First-principles data

[PET-OMAD-S (machine-learned potential)] Sr2Ge (Fm-3m): bulk modulus = 24 GPa
[PBE0] Cs2K2OAt2 (I4/mmm): bulk modulus = 10 GPa